Compound, Symmetry, System, Functional, Largest local d moment surviving at long times in the paramagnet [μB], Highest instantaneous on-site magnetic moment of the d electrons [μB]
HfNi11P (hafnium nickel phosphide), C2/m, "V(Ni)^{0} (next to 8 Ni and 2 P), 26-atom supercell", PBEsol+DMFT, 0.212, 1.031
La2Ni3AuAs4 (lanthanum nickel gold arsenide), P-4m2, -, PBEsol+DMFT, 0.127, 0.994